Simulation summary

[the Bethe-Salpeter equation (on r2SCAN's bands, from G0W0's gap)] radium dibromide (RaBr2) (Fm-3m), gap: G0W0: calculated optical gap (first bright exciton, based on the G₀W₀ band gap) = 6.36 eV
[the Bethe-Salpeter equation (on r2SCAN's bands, from G0W0's gap)] Nb4MgNa2O8 (R-3m), gap: G0W0: calculated optical gap (first bright exciton, based on the G₀W₀ band gap) = 2.33 eV
[the Bethe-Salpeter equation (on r2SCAN's bands, from G0W0's gap)] Al2GaCa3KGe3O14 (Cm), gap: G0W0: calculated optical gap (first bright exciton, based on the G₀W₀ band gap) = 5.43 eV
[the Bethe-Salpeter equation (on r2SCAN's bands, from G0W0's gap)] TmTl3F6 (P2_1/c) (remark: 4f levels left out): calculated optical gap (first bright exciton, based on the G₀W₀ band gap) = 5.90 eV
[the Bethe-Salpeter equation (on r2SCAN's bands, from G0W0's gap)] double perovskite neodymium magnesium titanate (remark: 4f levels left out): calculated optical gap (first bright exciton, based on the G₀W₀ band gap) = 4.74 eV
[the Bethe-Salpeter equation (on r2SCAN's bands, from G0W0's gap)] TaBi2YBa4O12 (P2/m): calculated optical gap (first bright exciton, based on the G₀W₀ band gap) = 2.02 eV
[the Bethe-Salpeter equation (on r2SCAN's bands, from G0W0's gap)] LiDy2TaO6 (P21/c), gap: G0W0 (remark: 4f levels left out): calculated optical gap (first bright exciton, based on the G₀W₀ band gap) = 5.49 eV
[the Bethe-Salpeter equation (on r2SCAN's bands, from G0W0's gap)] (BF3)(SOClF)(CF4)2 (P1), gap: G0W0: calculated optical gap (first bright exciton, based on the G₀W₀ band gap) = 5.21 eV
[the Bethe-Salpeter equation (on r2SCAN's bands, from G0W0's gap)] CaCs2GeCl6 (Fm-3m), gap: G0W0: calculated optical gap (first bright exciton, based on the G₀W₀ band gap) = 5.26 eV
[the Bethe-Salpeter equation (on r2SCAN's bands, from G0W0's gap)] HfTiSn2O6 (R3), gap: G0W0: calculated optical gap (first bright exciton, based on the G₀W₀ band gap) = 3.24 eV
[the Bethe-Salpeter equation (on r2SCAN's bands, from G0W0's gap)] (C2H6)(CH4)(HCl)2(PCl2F) (P-1): calculated optical gap (first bright exciton, based on the G₀W₀ band gap) = 5.70 eV
[the Bethe-Salpeter equation (on r2SCAN's bands, from G0W0's gap)] Na2CaNb4O8 (Cmce): calculated optical gap (first bright exciton, based on the G₀W₀ band gap) = 2.14 eV
[the Bethe-Salpeter equation (on r2SCAN's bands, from G0W0's gap)] ScMgNaTeSe2 (R3m), gap: G0W0: calculated optical gap (first bright exciton, based on the G₀W₀ band gap) = 2.63 eV
[the Bethe-Salpeter equation (on r2SCAN's bands, from G0W0's gap)] InSr2Li3O4 (R3m), gap: G0W0: calculated optical gap (first bright exciton, based on the G₀W₀ band gap) = 2.37 eV
[the Bethe-Salpeter equation (on r2SCAN's bands, from G0W0's gap)] ordered Hf0.25Ti0.75O2 (Cm), gap: G0W0: calculated optical gap (first bright exciton, based on the G₀W₀ band gap) = 4.02 eV
[the Bethe-Salpeter equation (on r2SCAN's bands, from G0W0's gap)] SbPO4 (P21/m), gap: G0W0: calculated optical gap (first bright exciton, based on the G₀W₀ band gap) = 6.22 eV